Computed values

At the r²SCAN+SOC level, the (100) surface of V8Mo in I4/mmm (4.5 Å film) shows a mean density of states in a window of roughly ±0.2 eV centred on EF of 0.887 states/eV per atom.
According to PET-MAD-S 1.6 (machine-learned potential), BaMgAuSi2 in F222 has an atomic volume of 22.0 Å³/atom.
According to PBEsol, YCu2Ga2(100) in P4/nmm (6.1-Å-thick slab) has a mean density of states in a window of roughly ±0.2 eV centred on EF of 0.687 states/eV per atom.
According to r2SCAN, CsLiBr2 in Immm has an E_form of -1.99 eV/atom.
At the vdW-DF-C09 level, Ca2IrRhO6 in C2/m shows a magnetization M of 0.00 μB/atom.
At the r2SCAN level, Ba2Y4Se3S3 in C2/m shows a mean density of states in a window of roughly ±0.4 eV centred on EF of 0.393 states/eV per atom and an excess enthalpy over a mechanical mixture of P-3m1 BaY2S3 and P-3m1 BaY2Se3 of 13.69 meV per atom.
At the r2SCAN level, Ga at the Si position (site 1 of 4) in SnSi4C5 in P3m1 (1-in-16 replacement) shows a lattice parameter along the a axis of 3.178 Å, a unit-cell parameter c of 13.15 Å, a ⟨dNN⟩ (dopant site, 4-fold coordination) of 2.026 Å and a volume change per atom of 0.719 %.
At the HISS level, Ge substituting for Si in WRu3Si2 in P4/mmm (12.5% Ge) shows a mean density of states in a window of roughly ±0.4 eV centred on EF of 0.273 states/eV per atom.
At the HSE06 level, In2Al2N3P in P3m1 (remark: doubtful: it includes the strain energy of another functional's geometry) shows an E_form of -0.42 eV/atom.
At the r2SCAN level, a (110)-oriented film of LaZrPd2 (approximately 7 Å thick, indexed in the unit cell of the ordered structure) (remark: doubtful) shows a mean density of states in a window of roughly ±0.2 eV centred on EF of 0.627 states/eV per atom.
According to HSE06, Bi at the Mn position in MnZn2WO6 in R3 (1-in-4 replacement) (remark: not the ground state; doubtful: it includes the strain energy of another functional's geometry) has a substitution energy E_sub of 3.75 eV.
At the LDA level, Cu4Sn2Te5S in P1 (remark: doubtful: it includes the strain energy of another functional's geometry) shows an E_form of -0.03 eV/atom.
According to PBEsol, neutral In on the Pt site in Rh2PtIn in I4/mmm (32-site supercell, all Δμ = 0 relative to the elemental phases) has an E_f of -0.62 eV.
At the r2SCAN level, MgMnAu14 in P4/mmm shows a mean density of states in a window of roughly ±0.4 eV centred on EF of 0.302 states/eV per atom, a spin polarization near the Fermi level of -8.10 % and a largest local spin magnetic moment μ_spin of 4.482 μ_B.
At the PBEsol level, RbMoTeO6(11-20) in P312 (8.0-Å-thick slab) shows a surface energy of 0.30 J/m2.
According to PET-OMAD-S (machine-learned potential), La2CuAl6Si4(10-11) in R-3m (7.2-Å-thick slab) has a surface energy of 1.11 J/m2.